Computed values

When a C atom (in a molecule with no bond to the surface; bonded to 3 H and C; 0.7 Å below the adsorbate-free surface's top heavy atom; one of 2 alike) of intact adsorbed (3-aminopropyl)triethoxysilane on a-SiO2 functionalized with OH at 4.1 groups/nm² (surface coverage 0.69 nm⁻²) is calculated with HSE06 ΔSCF on r2SCAN+rVV10 geometries (remark: not checked against measurements; one small patch, and a learned potential made the glass; the surface is metastable, as it has a lower form), the core-level C 1s binding-energy shift (relative to C bonded to 3 H and C in gaseous APTES) is -0.01 eV. We ran r²SCAN on a Ga atom (bonded to 4 O; 3.61 Å from the defect) at interstitial H (charge -1; as H on metal; nearest metals In at 1.7 Å, Ga at 2.7 Å, Zn at 3.0 Å, Zn at 3.3 Å and Ga at 3.5 Å) in low-density amorphous InGaZnO4 (5.24 g/cm³) (remark: such values missed their lab check; a learned potential made the glass; usually not the lowest form at this charge) and found that its quadrupole coupling C_Q of ⁷¹Ga is -9.7 MHz and its field-gradient asymmetry η is 0.58.